First-principles data

HSE06@PBE run on Cs2PbCdBr6 (Pmm2) finished: calculated lowest direct band-gap energy E_dir = 2.385 eV
LAK run on MnZnS2 (Cm, monoclinic), +1.5% biaxial strain in the (001) plane finished: largest local magnetic moment (spin contribution) = 4.287 μ_B
r²SCAN run on ZrTaNb4N6 (C2/m, monoclinic) finished: V/N = 11.0 Å3/atom
PET-OMat-S (machine-learned potential) run on LuBa2Cu3O6 (P4/mmm, tetragonal), +1.6% uniaxial strain along [001] finished: E(ε) − E(0) = 1.118 meV/atom, uniaxial stress (tension positive) = 1.504 GPa